GaGe2Sb (space group #122), at 4.5 GPa by r2SCAN (remark: without LO-TO splitting) -> top optical phonon 301 cm-1
Sc3MoSn2N2 (scandium molybdenum tin nitride) (space group #156) by PBEsol (remark: without LO-TO splitting) -> top optical phonon 576 cm-1